Compound, Space group, Theory, Remark, Energy of mixing from Si2GeO6 and GeC2O6 in the C222 structure [meV/atom]
C1 Ge1 O6 Si1, P2, r²SCAN, doubtful: it includes the strain energy of another functional's geometry, -26.79